DFT results

DFT-PBEsol predicts that CoZr$_2$Si$_2$ (Immm, No. 71) (at the lattice parameters of Zr$_2$PdSi$_2$) (remark: without LO-TO splitting) has a highest Γ-point phonon frequency of 353 cm⁻¹.
DFT-PBEsol gives Na$_3$RbTe$_2$ (P$\bar{3}$m1, No. 164) (at the lattice parameters of RbAg$_3$Te$_2$) a calculated bandgap energy of 0.87 eV.
hybrid DFT (HSE06) predicts that zinc germanate (Cmmm, No. 65) has a calculated bandgap energy of 2.95 eV. Experiment gives Zn2GeO4 (R-3) a band gap of 4.68 eV.
PET-OMAD-S (machine-learned potential) predicts that CuRu$_2$Ta (Fm$\bar{3}$m, No. 225) has a Voigt–Reuss–Hill shear modulus of 73.07 GPa, an E$_{VRH}$ of 199.0 GPa, an elastic stiffness constant C$_{11}$ of 283.0 GPa, an elastic stiffness constant C$_{12}$ of 219.1 GPa, an elastic stiffness constant C$_{44}$ of 125.9 GPa and a Voigt-Reuss-Hill Poisson ratio ν$_{VRH}$ of 0.362.
hybrid DFT (HSE06) predicts that SrSb$_2$SnO$_6$ (R3, No. 146) has a calculated E$_g$^dir of 4.218 eV.
MS-B86bl gives CaRbCsFI$_3$ (Imm2, No. 44) an average volume per atom of 43.7 Å³ per atom.
DFT-PBEsol gives Ca2Ni (I4/mcm) an elastic stiffness constant C$_{33}$ of 55.27 GPa, an elastic stiffness constant C$_{44}$ of 13.82 GPa, an intraband plasma frequency ω$_p$ (isotropic average) of 3.208 eV, an in-plane Drude plasma frequency of 2.949 eV, a Drude plasma frequency for light polarized along c of 3.671 eV and a directionally averaged resistivity–mean free path product of 20.34 10⁻¹⁶ Ω m².
PET-OMat-S (machine-learned potential) predicts that Pb$_5$SnSiC (I$\bar{4}$, No. 82) has an elastic stiffness constant C$_{44}$ of 18.25 GPa, a maximum zone-centre phonon frequency ω$_{max}$ of the modelled cell of 398.5 cm⁻¹, a Voigt-Reuss-Hill Poisson ratio ν$_{VRH}$ of 0.338, an aggregate compressional wave velocity V$_P$ of 2.755 km/s, a transverse acoustic velocity v$_T$ in polycrystalline form of 1.361 km/s and a θ$_D$ from elastic constants of 142.8 K.